| compound | symmetry | system | theory | remark | result |
|---|---|---|---|---|---|
| TiSn2Pt2Se10 | C2/m, #12 | - | rVV10 | - | volume 24.3 Å³ per atom |
| Y2HfN3 | I4/mmm, #139 | (110) face, film thickness 9.5 Å | hybrid DFT (HSE06) | - | computed band gap 0.00 eV |
| RhTeBr | R3m, #160 | - | DFT (PBEsol) | doubtful | hole mass (harmonic mean over directions) 1.525 m_e |
| Nb3Mo3SnGe | R3, #146 | - | hybrid DFT (HSE06) | - | density of states within about 0.4 eV of the Fermi level 0.330 states/eV per atom |
| RhAuCuZn | F-43m, #216 | (110) face, film thickness 4.3 Å | hybrid DFT (HSE06) | doubtful: it includes the strain energy of another functional's geometry | surface energy 1.35 J/m² |
| ordered Hf0.5Zr0.5B2 | P6/mmm, #191 | - | MACE-MPA-0 (machine-learned potential) | - | formation energy -1.01 eV per atom |
| Pb2TiNbO6 | P4/mmm, #123 | Ru-on-Ti substitution (Ru_Ti), site fraction 1/4 | rev-vdW-DF2 | doubtful: it includes the strain energy of another functional's geometry | substitution energy 5.48 eV |
| HfTiGe | I4/mmm | neutral B interstitial, 30-atom cell, from the pure elements | r2SCAN+SOC | doubtful: it includes the strain energy of another functional's geometry | formation energy -0.37 eV |
| hexagonal GST-147 | P-3m1, #164 | Re-on-Sb substitution (Re_Sb) (site 1 of 2), site fraction 1/12 | DFT (PBEsol) | - | computed gap between filled and empty levels 0.000 eV |
| V6IrAu | Pm-3 | - | DFT (PBEsol) | - | bulk modulus 234 GPa |
| LuSi2TaO8 | I-4m2, #119 | neutral O-site vacancy (V_O) (site 1 of 2), 36-site supercell, all Δμ = 0 relative to the elemental phases | DFT (PBEsol) | - | formation energy 5.71 eV |
| VMo | Pm-3m, #221 | (110) face, film thickness 12.9 Å | WC | - | work function 4.70 eV |